First-principles data

With r²SCAN, we obtain for a-S0.65Ge0.35 (remark: a learned potential made the glass) a zero-frequency dielectric constant of 6.979. Calculations on amorphous As7S73Te20 with r²SCAN (remark: a learned potential made the glass) yield a zero-frequency dielectric constant of 11.432.